Calculated properties

1. α-Al2O3 [R-3c], La on Al's site next to Zn on Al's site, charge 0, spin 1/2, about C1 symmetry, nucleus: La with 10 O at 2.14 to 3.00 Å, part of the defect, 4.12 Å from the atom with the most spin: HSE (remark: the isotropic part lacks core polarization) smallest-magnitude principal value of the ¹³⁹La hyperfine tensor 12.5 MHz, intermediate-magnitude principal value of the ¹³⁹La hyperfine tensor 13.0 MHz, principal ¹³⁹La hyperfine coupling of largest magnitude 138 MHz
2. hexagonal La2O3 [P-3m1], Mn on La's site, charge 0, spin 2, about C1 symmetry, nucleus: La with 7 O at 2.35 to 2.73 Å, 3.38 Å from the atom with the most spin, mean of 2 alike: HSE (remark: hardly checked against measurements for such a metal; the isotropic part lacks core polarization) smallest-magnitude principal value of the ¹³⁹La hyperfine tensor 3.31 MHz, intermediate-magnitude principal value of the ¹³⁹La hyperfine tensor 3.79 MHz, principal ¹³⁹La hyperfine coupling of largest magnitude 5.12 MHz
3. zircon-type HfSiO$_4$, V$_{O}$-La$_{Hf}$ complex, charge -2, spin 1/2, about Cs symmetry, nucleus: La with 7 O at 2.32 to 2.62 Å, part of the defect, 3.41 Å from the atom with the most spin: HSE (remark: hardly checked against measurements for such a metal; the isotropic part lacks core polarization) smallest-magnitude principal value of the ¹³⁹La hyperfine tensor -18.4 MHz, intermediate-magnitude principal value of the ¹³⁹La hyperfine tensor -33.0 MHz, principal ¹³⁹La hyperfine coupling of largest magnitude -55.9 MHz